First-principles data

Cd2MgSSe2 (space group Imm2) by vdW-DF2 -> calculated smallest direct gap 0.916 eV
Au6TaSb (space group P4/mmm), on the lattice of TaPd6Sb by TM -> density of states within about 0.2 eV of the Fermi level 0.624 states/eV per atom
TCNE (C6N4) (space group P2_1/c), -0.8% biaxial strain in the (010) plane by HSE06+D3(BJ) -> calculated smallest direct gap 3.020 eV
ordered Mn2HgS2.5Se0.5 (space group P3m1) by DFT (r2SCAN) -> volume 24.1 Å³/atom